DFT results

SiO2(0001) (α-quartz, bare, siloxane termination), reaction ZrCl4 → ZrCl3* + Cl* (dissociative adsorption), lateral cell size 1.44 nm² | r²SCAN+rVV10 (remark: this method missed its lab check on barriers; may be largely strain) | activation energy Ea measured from the adsorbed state 3.89 eV | saddle-point energy relative to the reactant asymptote 3.48 eV | effective activation barrier E_eff (maximum height of any state above any preceding state) 3.89 eV